Calculated properties

According to DFT-r2SCAN, monoclinic Ag$_3$O$_2$F$_2$ (space group C2/m) has a d ln M/d ln V of 0.51 and a B of 49.6 GPa.

According to r²SCAN+rVV10, rhombohedral InRbICl (space group R3m) has a distance between the nearest rubidium and chlorine atoms of 3.25 Å, a distance between the nearest indium and chlorine atoms of 3.29 Å and a distance between the nearest indium and iodine atoms of 3.40 Å.

According to DFT-r2SCAN, Tl2Cu2ZrS4 (space group C2/m) has a conduction-band effective mass of 0.60 mₑ.

According to r²SCAN+rVV10, trigonal ScCdAgBr$_6$ (space group P$\bar{3}$1c) has a valence-band hole effective mass within the ab plane of 2.1 mₑ and a hole mass parallel to the c-axis of 1.6 mₑ.

According to DFT-r2SCAN, tetragonal Cu$_3$ScY$_2$ (space group P4/mmm) has a Re(ε) at 633 nm of -3.1 and an imaginary part of the relative permittivity at 633 nm of 6.6.

According to r²SCAN+U shifted to the HSE06 gap, rhombohedral V$_2$Mn$_3$Ca$_2$Ba$_7$O$_{20}$ (space group R$\bar{3}$m) has a long-wavelength refractive index of 2.04, an optical dielectric constant of 4.14, a n at 589 nm of 2.09, a long-wavelength birefringence of 0.086, an optical birefringence at 589 nm of 0.099 and an Abbe coefficient of 25.

According to DFT-r2SCAN, tetragonal Zr$_2$CN (space group P4/mmm) has a 4d-projected electron count per Zr site in the occupied bands of 2.6, a DOS-weighted average of E − E$_F$ over occupied Zr 4d states of -4.03 eV, a 2p-projected electron count per C site in the occupied bands of 3.3, a DOS-weighted average of E − E$_F$ over occupied C 2p states of -3.46 eV, a 2p-projected electron count per N site in the occupied bands of 4.1 and a DOS-weighted average of E − E$_F$ over occupied N 2p states of -4.85 eV.

According to DFT-r2SCAN, hexagonal Zn$_3$Mg$_3$Sr (space group P6$_3$/m) has a Mg quadrupolar coupling constant C$_Q$ (absolute value) of 1.99 MHz, a highest Mg NQR frequency of 0.594 MHz, a Zn-site V$_{zz}$ of 6.63 ×10²¹ V/m², a quadrupole asymmetry parameter for zinc of 0.46, a Zn quadrupolar coupling constant C$_Q$ (absolute value) of 19.6 MHz and a highest Zn NQR frequency of 5.65 MHz.

According to DFT-r2SCAN, triclinic Ga$_4$Au$_3$Cu$_4$ (space group P1) has a 3d-projected local density of states at the Fermi level per eV per copper atom of 0.099, a 5d-projected local density of states at the Fermi level per eV per gold atom of 0.088, a 4s-projected local density of states at the Fermi level per eV per gallium atom of 0.098 and a 4p-projected local density of states at the Fermi level per eV per gallium atom of 0.30.

At the DFT-r2SCAN level, monoclinic Pt$_2$Ni$_5$Co$_2$ (space group C2/m) shows a mean Co Bader volume of 10.2 Å³, a mean Ni Bader volume of 10.6 Å³ and a mean Pt Bader volume of 16.6 Å³.

At the DFT-r2SCAN level, tetragonal MgY$_2$S$_3$ (space group I4/mmm) shows an average QTAIM charge of Y of 1.70 e, an average QTAIM charge of Mg of 1.71 e and an average QTAIM charge of S of -1.71 e.

At the DFT-r2SCAN level, LuOs2Al10 (space group Cmcm) shows a Re(ε) at 633 nm of 14 and an imaginary part of the relative permittivity at 633 nm of 29.

According to DFT-r2SCAN, orthorhombic Ga$_2$PdSrSi (space group Imm2) has a Pd quadrupolar coupling constant C$_Q$ (absolute value) of 52.9 MHz, a highest Pd NQR frequency of 15.7 MHz, a Si-site V$_{zz}$ of -1.73 ×10²¹ V/m² and a quadrupole asymmetry parameter for silicon of 0.42.

According to DFT-r2SCAN, La6Ag2O (space group P21/c) has a Drude plasma frequency of 1.64 eV, an RMS Fermi velocity of 1.95 ×10⁵ m/s, a product of electrical resistivity ρ and carrier mean free path λ of 38.4 ×10⁻¹⁶ Ω m², a minimum plasma energy ħω_p of 1.43 eV, a largest intraband plasma frequency of 1.86 eV and a ρλ along the most favorable axis of 32.6 ×10⁻¹⁶ Ω m².

At the DFT-HSE06 level, trigonal UGaKBr$_6$ (space group P$\bar{3}$1c) shows a calculated E$_g$^dir of 2.64 eV.

At the DFT-HSE06 level, tetragonal Mn$_5$Si$_3$O$_{12}$ (space group I4$_1$/a) shows a largest unsigned sphere-projected magnetic moment among manganese sites of 4.41 Bohr magnetons.